DFT results

We ran HSE06 on the (010) surface of Mg4La2PtPd (Amm2) (10.7 Å film) and found that its work function is 3.19 eV.